First-principles data

With harmonic transition-state theory on optB88-vdW//rev-vdW-DF2, we obtain for the reaction Rh(cyclo[CH2CHCHCHCHCH])(MeCp)* → Rh(MeCp)* + cyclo[CH2CHCHCHCHCH]* on Rh(111) (remark: the same calculation in rev-vdW-DF2 missed its lab check on barriers; an adsorbate's ring lies on the surface, and has nearly left its metal; the barrier may be too low, as DFT didn't follow the whole path; the barrier may be far too high, as the path may not begin at the reactant's lowest pose) a log10 of the rate constant of the forward reaction in s⁻¹ at 200 °C of 5.9, a log10 of the rate constant of the forward reaction in s⁻¹ at 300 °C of 7.1 and a log10 of the rate constant of the forward reaction in s⁻¹ at 400 °C of 8.0.
With harmonic transition-state theory on r2SCAN+rVV10//rev-vdW-DF2, we obtain for the reaction Sc(acac)3* → Sc(CH3C(O)CHC(CH2)O)(acac)2* + H* on Al/Sc-terminated Al3Sc(111) precovered with 15.3 Al per nm² (2.03 nm² cell, acac: acetylacetonate) (remark: the same calculation in rev-vdW-DF2 missed its lab check on clean surfaces' barriers; the surface itself rearranges; an adsorbed state may be short-lived; the layer rearranges into a higher form than its reference, and a lower one may exist; may be too fast, as any rise to the separated fragments isn't counted) a log10 of the rate constant of the forward reaction in s⁻¹ at 200 °C of 3.0, a log10 of the rate constant of the forward reaction in s⁻¹ at 300 °C of 4.7 and a log10 of the rate constant of the forward reaction in s⁻¹ at 400 °C of 6.0.
Calculations on the reaction Zr(MeCp)* → Zr(cyclo[C(CH2)CHCHCHCH])* + H* on Al-terminated D023-ZrAl3(110) with harmonic transition-state theory on rev-vdW-DF2 (remark: this method missed its lab check on barriers; the barrier may be too low, as DFT didn't follow the whole path) yield a log10 of the rate constant of the forward reaction in s⁻¹ at 200 °C of 3.8, a log10 of the rate constant of the forward reaction in s⁻¹ at 300 °C of 5.2, a log10 of the rate constant of the forward reaction in s⁻¹ at 400 °C of 6.3 and a base-10 logarithm of the per-site reverse rate constant in s⁻¹ at 300 °C and unit coverages of 7.3.
With harmonic transition-state theory on r2SCAN+rVV10//rev-vdW-DF2, we obtain for Ir(cyclo-CH2CH2CHCHCH2CHCHCH)* → Ir* + cyclo-CH2CH2CHCHCH2CHCHCH* on Ir(100) (remark: the same calculation in rev-vdW-DF2 missed its lab check on barriers; DFT didn't follow the whole path) a log10 of the rate constant of the forward reaction in s⁻¹ at 200 °C of 1.3, a log10 of the rate constant of the forward reaction in s⁻¹ at 300 °C of 3.2, a log10 of the rate constant of the forward reaction in s⁻¹ at 400 °C of 4.5 and a base-10 logarithm of the per-site reverse rate constant in s⁻¹ at 300 °C and unit coverages of 1.8.
Calculations on the reaction Al(CH3)Cl2* → AlCl2* + CH3* on Al-terminated Ni2Al3(10-11) with harmonic transition-state theory on rev-vdW-DF2 (remark: this method missed its lab check on barriers) yield a log10 of the rate constant of the forward reaction in s⁻¹ at 200 °C of 5.5, a log10 of the rate constant of the forward reaction in s⁻¹ at 300 °C of 6.6, a log10 of the rate constant of the forward reaction in s⁻¹ at 400 °C of 7.4, a base-10 logarithm of the per-site reverse rate constant in s⁻¹ at 300 °C and unit coverages of 9.0 and a log10 of the reactive sticking probability at 300 °C of 0.0.
Calculations on the reaction CH3CH(CH3)OH* → CH3C(CH3)OH* + H* on Ru(0001) precovered with 4.9 C2H5 per nm² (1.02 nm² cell) with harmonic transition-state theory on RPBE//rev-vdW-DF2 (remark: the layer has a lower arrangement that the search missed; the search may have missed a lower arrangement of the layer; may be too fast, as any rise to the separated fragments isn't counted; the reactant is unbound in this method, so this means little) yield a log10 of the rate constant of the forward reaction in s⁻¹ at 200 °C of -4.7, a log10 of the rate constant of the forward reaction in s⁻¹ at 300 °C of -1.7 and a log10 of the rate constant of the forward reaction in s⁻¹ at 400 °C of 0.4.
Calculations on bond scission in Ni(CO)2* to give Ni(CO)* and CO* on Si-terminated NiSi2(111) with a pre-existing Ni adlayer of 15.6 atoms per nm² (cell cross-section 1.15 nm^2) with harmonic transition-state theory on r2SCAN+rVV10//rev-vdW-DF2 (remark: the same calculation in rev-vdW-DF2 missed its lab check on clean surfaces' barriers) yield a log10 of the rate constant of the forward reaction in s⁻¹ at 200 °C of 5.3, a log10 of the rate constant of the forward reaction in s⁻¹ at 300 °C of 6.6, a log10 of the rate constant of the forward reaction in s⁻¹ at 400 °C of 7.5 and a base-10 logarithm of the per-site reverse rate constant in s⁻¹ at 300 °C and unit coverages of 7.6.
Calculations on the cleavage of CH3C(O)CHC(CH2)O* into CH3CCHC(CH2)O* and O* on the Al/Cu-terminated (101) surface of θ-phase CuAl2 with harmonic transition-state theory on RPBE//rev-vdW-DF2 yield a log10 of the rate constant of the forward reaction in s⁻¹ at 200 °C of 2.5, a log10 of the rate constant of the forward reaction in s⁻¹ at 300 °C of 4.2, a log10 of the rate constant of the forward reaction in s⁻¹ at 400 °C of 5.5 and a base-10 logarithm of the per-site reverse rate constant in s⁻¹ at 300 °C and unit coverages of -0.4.
With harmonic transition-state theory on rev-vdW-DF2, we obtain for the reaction Ni(CH2CHCH2)(Cp)* → Ni(cyclo[CCHCHCHCH])(CH2CHCH2)* + H* on Ni/Si-terminated NiSi(111) precovered with 7.8 Ni per nm² (1.16 nm² cell) (remark: this method missed its lab check on clean surfaces' barriers; an adsorbed state may be short-lived; may be too fast, as any rise to the separated fragments isn't counted) a log10 of the rate constant of the forward reaction in s⁻¹ at 200 °C of 5.9, a log10 of the rate constant of the forward reaction in s⁻¹ at 300 °C of 7.1 and a log10 of the rate constant of the forward reaction in s⁻¹ at 400 °C of 8.0.
Calculations on the splitting of surface-bound N2H4 into 2 surface-bound NH2 fragments on molybdenum(110) with a pre-existing iodine coverage of 6.2 atoms per nm² (cell cross-section 1.12 nm^2) with harmonic transition-state theory on RPBE//rev-vdW-DF2 (remark: only an estimate, as no saddle converged) yield a log10 of the rate constant of the forward reaction in s⁻¹ at 200 °C of 6.3, a log10 of the rate constant of the forward reaction in s⁻¹ at 300 °C of 7.6, a log10 of the rate constant of the forward reaction in s⁻¹ at 400 °C of 8.5 and a base-10 logarithm of the per-site reverse rate constant in s⁻¹ at 300 °C and unit coverages of -13.8.
With harmonic transition-state theory on rev-vdW-DF2, we obtain for the reaction HfCp2(NH)Cl* → Hf(HCl)Cp2N* on Hf/N-terminated HfN(100) (remark: this method missed its lab check on barriers; the barrier may be far too high, as the path may not begin at the reactant's lowest pose; the path's real top is probably higher; probably too high; only an estimate, as no saddle converged; a reactant or product has no intact minimum) a log10 of the rate constant of the forward reaction in s⁻¹ at 200 °C of -23.8, a log10 of the rate constant of the forward reaction in s⁻¹ at 300 °C of -16.9 and a log10 of the rate constant of the forward reaction in s⁻¹ at 400 °C of -12.0.
Calculations on the reaction OH* → H* + O* on Ru/Si-terminated CsCl-type RuSi(110) precovered with 13.4 O per nm² (cell cross-section 0.97 nm^2) with harmonic transition-state theory on optB88-vdW//rev-vdW-DF2 (remark: the same calculation in rev-vdW-DF2 missed its lab check on clean surfaces' barriers; the surface itself rearranges; the layer rearranges into a lower form than its reference; the layer has a lower arrangement that the search missed; the barrier may be too high, as the path starts above the reactants' lowest state; counts from the reactant's rearranged layer; the top may be too high, as its layer is in a higher form than the reactant's; may include a further rebuilding of the surface) yield a log10 of the rate constant of the forward reaction in s⁻¹ at 200 °C of -7.8, a log10 of the rate constant of the forward reaction in s⁻¹ at 300 °C of -4.3 and a log10 of the rate constant of the forward reaction in s⁻¹ at 400 °C of -1.8.